Simulation summary

Compound; Symmetry; System; Method; Volume per atom [Å3/atom]
CdGePBi; R3m, rhombohedral; -; DFT-PBEsol; 25
Sn2PbSi; Pmm2, orthorhombic; -0.75% biaxial strain in the (001) plane; DFT (LDA); 30
ZrWSe2Te2; P3m1, trigonal; -; PBE+D3(BJ); 24
ZrNb4AlN6; P3m1, trigonal; -; DFT-PBEsol; 10